hybrid DFT (HSE06) run on PtMn in Pm-3m, on the lattice of NiMn finished: mean density of states in a window of roughly ±0.2 eV centred on EF = 0.299 states/eV per atom, spin polarisation in the vicinity of the Fermi level = -24.23 %, largest local magnetic moment (spin contribution) = 4.180 Bohr magnetons; vs experimental value: unstrained PtMn (tetragonal, P4/mmm): ordered moment 4.3 μB (for Mn, 290 K)
mBEEF run on rhombohedral Zr₂ZnN in R-3m finished: cell volume per atom = 16 Å³ per atom
r2SCAN+D3(BJ) run on Mg2LaNbO6 in R3 finished: average high-frequency dielectric constant = 4.189, n_avg (long-wavelength limit, mean over directions) = 2.047, ne − no = -0.094
DFT (r2SCAN) run on triclinic Bi₂In₂S₃O₃ in P1 finished: reciprocal of the direction-averaged inverse hole effective mass = 1.187 m_e, highest zone-center phonon frequency of the computed cell = 543.5 cm-1, mixing enthalpy with respect to R-3 BiInO₃ and R-3 BiInS₃ = 90.80 meV per atom
DFT (LDA) run on cubic ZrPt₃B in Pm-3m finished: frequency of the lowest Γ-point optical mode (negative values denote imaginary frequencies) = -123.3 cm-1
hybrid DFT (HSE06) run on BaPdGe3 in I4mm, at 2 GPa (remark: without LO-TO splitting) finished: highest Γ-point phonon frequency = 202 cm-1
MS-PBEl run on orthorhombic FeB₄ (iron tetraboride) in Immm finished: mean density of states in a window of roughly ±0.2 eV centred on EF = 0.183 states/eV per atom
DFT (r2SCAN) run on rhombohedral MgCd₄Se₅ in R3m finished: frequency of the lowest Γ-point optical mode (negative values denote imaginary frequencies) = 24.85 cm-1